{"compound": "Si(100) 2×1 with both atoms of every dimer bearing one Cl", "system": "etch step (*Ge)SiCl3 + Cl(g) → *Ge• + SiCl4(g) (Cl• breaking the last Si-Ge back bond, from the Si side; once the site has reacted with 2 Cl2; Ge in place of three of the site's Si neighbours), 1.18 nm² cell", "method": "HSE06-D3(BJ)//r²SCAN+rVV10", "remark": "not checked against measurements; includes the strain of a crowded layer; without the halogen atom's spin-orbit coupling", "adsorption energy before reaction (negative if bound) [eV]": -0.30}
{"compound": "free-standing Hf0.5Zr0.5O2 slab (parent phase: tetragonal P42/nmc, orientation: (110), cation layers: 4)", "system": "indexed on a 3.6 × 3.6 × 5.2 Å cell, Hf and Zr in alternate planes, in-plane lattice relaxed, with areas as cut, bare, held to its symmetry", "method": "HSE06 on r²SCAN+rVV10 geometries", "remark": "not checked against measurements", "energy of the crystal that it was cut from relative to the bulk monoclinic (P21/c) phase [meV per cation]": 124.8}
{"compound": "niobium arsenide (NbAs)", "space_group": "I4_1md", "system": "freestanding nanowire (growth direction [100], diameter 1.02 nm), 16 atoms per repeat, as Nb8As8", "method": "PBEsol on rescaled r²SCAN geometries", "remark": "partly reconstructed from the ideal cut", "density of states at the Fermi level [states/(eV atom)]": 0.600}
{"compound": "interstitial O2 in a-InGaZnO with In:Ga:Zn = 4:2:3", "system": "at a site beside a void where it rests at charge 0 as a triplet O2 molecule, with O bonded to no metal, and O bonded to no metal", "method": "HISS", "remark": "a learned potential made the glass; not checked against measurements, and a related check on crystals missed; one site in one model", "transition level below conduction band (0/-2) [eV]": 1.28, "transition level below conduction band (0/-1) [eV]": 1.64, "transition level below conduction band (-1/-2) [eV]": 0.91}
{"compound": "wurtzite AlN alloyed with In at 41.7% of the cation sites", "system": "stress-free, one quasi-random Al28In20N48 cell", "method": "PBEsol", "remark": "not checked against measurements", "lattice constant a [Å]": 3.281, "lattice constant c [Å]": 5.299}
{"compound": "(0001)-oriented β-Si3N4 covered by NH2 and NH species at respective areal densities of 6.0 and 6.0 per nm²", "system": "etch step (*N)2SiF2 + COF2(g) → (*N)SiF3 + *N(COF) (COF2 breaking the Si-N back bond; once the site has reacted with 1 HF; the site also has a dative bond to *NH2), 1.50 nm² cell", "method": "r²SCAN+rVV10", "remark": "not checked against measurements", "adsorption energy before reaction (negative if bound) [eV]": -0.48, "reaction energy (from the separated reactants to the product) [eV]": -0.19}
{"compound": "non-crystalline SiO2 with 4.1 surface OH per nm²", "system": "reaction O-H* + O-ZnMe* → (O)2Zn* + CH4 (later ligand exchange; following O-H* + ZnMe2 → O-ZnMe* + CH4; the grafted Zn is bonded to one O of the surface), 1.45 nm² cell", "method": "r²SCAN+rVV10", "remark": "this method missed its lab check on barriers; may be largely strain; one patch of a glass that a learned potential made", "activation barrier [eV]": 1.22, "reverse barrier (from the adsorbed products) [eV]": 1.30}
{"compound": "reaction CpH* → (Cp)* + H* on Al-terminated γ-TiAl(110)", "method": "RPBE//rev-vdW-DF2", "energy of the transition state relative to the gas-phase reactant [eV]": 0.90}
{"compound": "4H-SiC", "space_group": "P63mc", "system": "F on C's site, on the quasi-cubic site of C, net spin 1 μB at charge 0 and 0 μB at charge -1, in a metastable form at charge -1", "method": "DD-r²SCAN", "remark": "such barriers missed their lab check, and real ones can be far lower", "classical capture barrier from the configuration-coordinate curves (electron capture at charge 0) [eV]": 0.03, "Marcus capture barrier (electron capture at charge 0) [eV]": 0.04}
{"compound": "gaseous Ru(C7H7O)(C5H5) (C7H7O has SMILES CC([O-])=C1C=CC=C1)", "system": "from the crystal with space group P21/c, 4 formula units per primitive cell", "method": "rev-vdW-DF2", "dipole moment [D]": 3.69, "mean Ru-C bond length [Å]": 2.184}
{"compound": "a single W adatom on one layer of pseudomorphic Pd on W(110)", "method": "PBEsol", "remark": "the same calculation in r2SCAN+rVV10 missed its lab check on metal adatoms; the added element's arrangement is assumed", "adsorption energy from the free atom (negative if bound) [eV]": -4.850}
{"compound": "the reaction SiH3OC(CH3)(CHC(CH3)(O))* → acac* + SiH3* on Mo(111)", "system": "acac: acetylacetonate", "method": "rev-vdW-DF2", "remark": "this method missed its lab check; a lower, chelated state may have been missed; it probably has a faster way to split; only an estimate, as no saddle converged", "activation barrier from the adsorbed reactant [eV]": 0.03}
{"compound": "hydrogen interstitial near the heterointerface of an amorphous HfO2 film on amorphous InGa3Zn2O8", "system": "6.3 Å into the amorphous InGa3Zn2O8 from interface 1, bonded to 1 O at charge +1, bonded to 1 Ga + 1 Zn at charge -1, Fermi level at the VBM of amorphous InGa3Zn2O8, against H2 molecules", "method": "HSE06", "remark": "one site in one model; not checked against measurements", "formation energy (charge -1) [eV]": 3.86}
{"compound": "reaction C6H6* → cyclo[CCHCHCHCHCH]* + H* on Si-terminated tetragonal MoSi2(112) precovered with 16.9 Si per nm²", "system": "1.24 nm² cell", "method": "r²SCAN+rVV10//rev-vdW-DF2", "remark": "the same calculation in rev-vdW-DF2 missed its lab check on clean surfaces' barriers; the layer has a lower arrangement that the search missed; the surface itself rearranges; counts from the reactant's rearranged layer; the top may be too high, as its layer is in a higher form than the reactant's", "energy of the transition state relative to the gas-phase reactant [eV]": 0.47, "energy of the transition state less that on the clean surface, both relative to the gas [eV]": 0.06}
{"compound": "dissociative electron ionisation of an isolated IrHCl3 molecule giving neutral IrCl3, H⁺ and 2 outgoing electrons", "method": "ωB97M-V//ωB97X-D3(BJ)", "remark": "not checked against measurements", "thermochemical threshold energy at 0 K [eV]": 16.06}
{"compound": "IGZO (InGaZnO4)", "space_group": "P2/m", "system": "Zn-site Li (LiZn), Ga and Zn ordered in rows, charge 0, spin 1/2, about C1 symmetry, nucleus: Ga with 4 O at 1.84 to 1.87 Å, 2.66 Å from the atom with the most spin", "method": "HSE06", "quadrupole coupling eQVzz/h of ⁶⁹Ga [MHz]": 10.8, "field-gradient asymmetry η": 0.63, "net spin on the atom (in its Voronoi cell) [electrons]": -0.004, "net s spin on the atom (in its PAW sphere) [electrons]": -0.002, "net p spin on the atom (in its PAW sphere) [electrons]": -0.004, "net d spin on the atom (in its PAW sphere) [electrons]": 0.001}